Simulation summary

Compound; System; Functional; Remark; Result
amorphous InGaZnO4 surface with 6.9 OH groups per nm²; "band of the Al-O stretch of OH bonded to Al (mixed with the Al-O stretch of O bonded to Al, Ga and Zn; the higher in wavenumber of 2 such; one mode per cell) at the reacting site after the step O-AlMe(OiPr)* + H2O → O-Al(OH)(OiPr)* + CH4 (earlier: AlMe2(OiPr) monomer binds at O-H and loses Me as CH4), 1.2 nm² cell"; rev-vdW-DF2; "one small patch, and a learned potential made the glass; the product may have lower forms"; mean length of the stretching bonds 1.718 Å
GaN(10-10) (bare); "band of the symmetric N-C stretch of CH3 bonded to N (mixed with the rock of CH3 bonded to N; one mode per cell) at the reacting site after the step SiMe3(NMe2) → SiMe3* + NMe2*, 1.0 nm² cell"; r²SCAN+rVV10; the product may have lower forms; "mean length of the stretching bonds 1.446 Å; Cartesian force constant between the bond's two atoms (along the bond) 20.8 eV/Å²; share of the named motion in the band 73 %"
aminated monoclinic HfO2(001), with 3.8 bridging NH2 and 3.8 bridging OH per nm²; "band of the O-H stretch of hydrogen-bonded OH bonded to two Hf (the lower in wavenumber of 2 such; one mode per cell) at the reacting site after the step N-H* + MoO2Cl2 → N-MoO2Cl* + HCl, 1.1 nm² cell"; PBEsol; the product may have lower forms; mean length of the stretching bonds 1.038 Å
hydroxylated α-Al2O3(0001), with 15.3 bridging OH per nm²; band of the O-H stretch of OH bonded to two Al (3 modes per cell) at the reacting site after the step O-H* + (O)2MoF4* → (O)3MoF3* + HF (earlier: MoF6 binds at O-H and loses F as HF, then the grafted group loses F as HF to another O-H), 1.4 nm² cell; r²SCAN+rVV10; the product may have lower forms; "mean length of the stretching bonds 0.961 Å; Cartesian force constant between the bond's two atoms (along the bond) 49.4 eV/Å²"
clean (110) surface of molybdenum; band of the symmetric Ru-C stretch of CH2 bonded to C and Ru (one mode per cell) at the reacting site after the step Ru(dmbd)(CO)3 → Ru(dmbd)(CO)2* + CO* (dmbd = 2,3-dimethylbutadiene), 1.1 nm² cell; PBEsol; the product may have lower forms; mean length of the stretching bonds 2.165 Å
α-cristobalite SiO2(101) with a single-silanol density of 4.9 nm⁻²; band of the symmetric C-H stretch of CH3 bonded to O (2 modes per cell) at the reacting site after the step O-Hf(OMe)3* + H2S → O-Hf(OMe)2(SH)* + MeOH (earlier: Hf(OMe)4 monomer binds at O-H and loses OMe as MeOH), 1.6 nm² cell; PBEsol; the product may have lower forms; mean length of the stretching bonds 1.106 Å
clean (0001) surface of ruthenium; band of the antisymmetric C-H stretch of CH3 bonded to Si (2 modes per cell) at the reacting site before the step SiMe3* → SiMe2* + Me* (earlier: SiMe3(NMe2) dissociates at its bond to NMe2), 1.0 nm² cell; rev-vdW-DF2; -; mean length of the stretching bonds 1.102 Å
β-phase Si3N4 (0001) surface with areal densities of 6.0 NH2/nm² and 6.0 NH/nm²; band of the symmetric N-H stretch of weakly hydrogen-bonded NH2 bonded to Hf and Si (2 modes per cell) at the reacting site after the step N-H* + N-Hf(NH2)3* → (N)2Hf(NH2)2* + NH3 (earlier: HfCl4 binds at N-H and loses Cl as HCl, then NH3 replaces the grafted group's Cl with NH2, releasing HCl (three times)), 1.5 nm² cell; PBEsol; the product may have lower forms; mean length of the stretching bonds 1.031 Å
otherwise H-covered Si(110); band of the antisymmetric Sn-H stretch of SnH3 bonded to Si (one mode per cell) at the reacting site after the step SnH4(g) → SnH3* + H* (at two bonded surface atoms (bare Si and bare Si)), 1.3 nm² cell; rev-vdW-DF2; the product may have lower forms; mean length of the stretching bonds 1.729 Å
4H-SiC(0001) with each surface Si atom singly terminated by hydrogen; "band of the antisymmetric C-H stretch of CH3 bonded to N (the 3rd highest in wavenumber of 3 such; 6 modes per cell) at the reacting site after the step Si-H* + Hf(NMe2)4 → Si-Hf(NMe2)3* + HNMe2, 1.0 nm² cell"; PBEsol; the product may have lower forms; mean length of the stretching bonds 1.112 Å
bare Ir(111); "band of the antisymmetric N-C stretch of CH3 bonded to N (mixed with the rock of CH3 bonded to N; the lower in wavenumber of 2 such; 3 modes per cell) at the reacting site after the step Hf(NMe2)4 → Hf(NMe2)3* + NMe2*, 1.0 nm² cell"; PBEsol; the product may have lower forms; mean length of the stretching bonds 1.461 Å
clean (111) surface of rhodium; "band of the symmetric Rh-O stretch of O bonded to C and three Rh (mixed with the motion of the slab's own bonds; skeletal bend at Rh bonded to O and 9 Rh; one mode per cell) at the reacting site before the step OMe* → O* + CH3* (earlier: OMe is adsorbed alone), 1.0 nm² cell"; rev-vdW-DF2; -; mean length of the stretching bonds 2.134 Å